Computed values

We ran r2SCAN on a (0001)-oriented intermetallic CrRh3 surface in P63/mmc and found that its WF is 4.97 eV. We ran r2SCAN on a (110)-oriented surface of zirconium tantalum nitride ZrTa2N in P4/nmm and found that its WF is 3.99 eV. When a (331)-oriented intermetallic RuRhAl2 surface in Fm-3m is calculated with PBEsol, the WF is 4.73 eV. We ran r2SCAN on a (11-22)-oriented AsMo2Si surface in P-6m2 and found that its WF is 4.39 eV. We ran r2SCAN on a (201)-oriented surface of manganese iron arsenide MnFeAs2 in C2/m and found that its WF is 4.80 eV. When a (10-1)-oriented NO5Sc6 surface in C2/m is calculated with r2SCAN, the WF is 2.40 eV. When a (110)-oriented L12 Cu3Zn surface is calculated with r2SCAN, the WF is 4.50 eV. We ran r²SCAN+rVV10 on the (10-17) surface of AgTe3 in R-3m and found that its WF is 4.71 eV.